Calculated properties

Q: What does HSE06 hybrid DFT give for Au on C's site in C [Fd-3m] (charge -1, spin 1, about C3v symmetry, nucleus: C with 3 C at 1.48 to 1.49 Å and 1 Au at 1.89 Å, 1.89 Å from the atom with the most spin)?
A: The isotropic ¹³C hyperfine coupling constant is -4.60 MHz, the anisotropic ¹³C HFC A$_{aniso}$ (A∥ = A$_{iso}$ + 2A_aniso) is -1.24 MHz, the site spin magnetisation (Voronoi-cell integration) is 0.010 electrons, the integrated s spin density inside the atomic PAW sphere is -0.001 electrons and the PAW-sphere p spin population of the atom is -0.004 electrons.

Q: What does r²SCAN on HSE06 geometries give for Be on Si's site next to Be on Si's site in 4H-SiC [P63mc] (4H polytype, charge -1, spin 1/2, on the hexagonal site of Si and the hexagonal site of Si, about C1 symmetry, nucleus: C with 1 Be at 1.80 Å and 3 Si at 1.84 to 1.86 Å, 3.21 Å from the atom with the most spin) (remark: in a test radical the isotropic part was over 25% off the all-electron value)?
A: The isotropic ¹³C hyperfine coupling constant is 18.2 MHz and the anisotropic ¹³C HFC A$_{aniso}$ (A∥ = A$_{iso}$ + 2A_aniso) is 7.10 MHz.